Computed values

r²SCAN predicts that keutschite (AgCu2AsS4) has a κ_lat along the a axis at 300 K from the phonon Boltzmann equation in r2SCAN of 1.34 W/(m K), a b-axis lattice thermal conductivity at 300 K from the Boltzmann transport equation with r2SCAN of 1.34 W/(m K), a κ_L,c(300 K) from DFT (r2SCAN) + phonon BTE of 1.06 W/(m K), a κ-weighted median phonon MFP (r2SCAN, BTE, 300 K) of 18.0 nm, a mean κ_lat at 300 K with no phonon–isotope scattering (r2SCAN phonon BTE) of 1.25 W/(m K) and a Γ_4ph/Γ_total of heat-carrying phonons at 300 K (r2SCAN, BTE) of 26.3 %.
r²SCAN gives Zr2Ru4SnGe (R-3m, rhombohedral) a rigidity modulus of 110 GPa and a tensile modulus of 281 GPa.
r²SCAN gives RuIr3O8 (Immm, orthorhombic) a cell volume per atom of 10.6 Å3/atom.
Meep, on PBEsol with the gap of HSE06 gives Zr2Ir2GeTe (P-4m2, tetragonal) (gap: HSE06, wavelength: 365, period: 100, width: 30, height: 150) an extinction ratio of the wire grid at 365 nm of 47.4 dB and a 365 nm transmittance as a wire-grid polarizer of 48 %.